DFT results

[r2SCAN] Cr4Ru (space group I4/m), biaxial ε∥ = -1%, (001) plane (remark: without LO-TO splitting): highest Γ-point phonon frequency = 327 1/cm
[vdW-DF2] BeZnTe2 (space group Pmn21), -2.4% [001] uniaxial strain: V/N = 28 A^3/atom
[revTPSS] Ca3ZnN2O (space group P4/mmm): V/N = 15 A^3/atom
[MACE-MPA-0 (machine-learned potential)] Pb2Zn2Se3Te (space group C2) (remark: without LO-TO splitting): highest Γ-point phonon frequency = 180 1/cm
[rMS-RPBEl] Ba3Ca (space group Fm-3m): DOS near EF (about ±0.2 eV) = 1.719 states/eV per atom, Fermi velocity averaged over the Fermi surface = 2.194 10⁵ m/s
[PBEsol] Ti2MnB6 (space group R-3m): V/N = 8 A^3/atom
[r2SCAN-L] BaCaS2 (space group R-3m): calculated energy band gap = 2.3 eV
[DD-RSH-CAM] Sn2Pb2S2TeSe (space group Pm), +2.4% uniaxial strain along [100]: calculated minimum vertical band gap = 1.314 eV